DFT results

## Pb3Cd2S3Te2 (R3m), (11-20) surface, 6.3 Å film
DFT-PBEsol results
surface energy: 0.44 J/m2

## (111)-oriented Pt3Gd surface (Pm-3m, #221), film thickness 7.1 Å
MACE-MPA-0 (machine-learned potential) results
surface energy: 1.39 J/m2

## (10-11)-oriented Mg2BaSb2 surface (P-3m1, #164), film thickness 14.9 Å
DFT-PBE results
surface energy: 0.63 J/m2

## (100)-oriented ordered HgS0.2Te0.8 surface (Imm2, #44), film thickness 9.1 Å
DFT-PBEsol results
surface energy: 0.16 J/m2

## orthorhombic BaCl2 (Pnma), (010) surface, 7.0 Å film
DFT-PBEsol results
surface energy: 0.33 J/m2

## (100)-oriented InCo2Sb surface (P2_1, #4), film thickness 14.8 Å
DFT-PBEsol results
surface energy: 1.39 J/m2

## (111)-oriented AuCu3-type Pd3Sc surface, film thickness 9.1 Å
DFT-PBEsol results
surface energy: 1.77 J/m2

## (11-20)-oriented wurtzite magnesium oxide surface (P6_3mc, #186), film thickness 9.9 Å
DFT (LDA) results
remark: doubtful: it includes the strain energy of another functional's geometry
surface energy: 1.57 J/m2
expt.: MgO (Fm-3m): mean surface energy 1.04 J/m² (powder, heat of solution)

## (0001)-oriented alpha-quartz silica surface, film thickness 5.5 Å
DFT-PBE results
surface energy: 2.18 J/m2
expt.: SiO2 (quartz, P3121): mean surface energy 0.78 J/m² (powder)

## marcasite-type RuP2 (Pnnm), (110) surface, 7.7 Å film
CHGNet 0.3.0 (machine-learned potential) results
surface energy: 0.69 J/m2

## (11-20)-oriented CSi3 surface (P3m1, #156), film thickness 6.8 Å
MEAM (force field) results
surface energy: 1.88 J/m2

## anhydrite (calcium sulfate) (Cmcm, #63), (001) surface, film thickness 3.5 Å
PET-OMAD-S (machine-learned potential) results
surface energy: 0.40 J/m2